[PBE+D3] α-cristobalite-like carbon dioxide (remark: doubtful: it includes the strain energy of another functional's geometry): energy relative to the C2 structure = 5.00 meV/atom
[DFT (PBE)] fluorite-type silicon(IV) oxide: energy relative to the C2 structure = 1231 meV/atom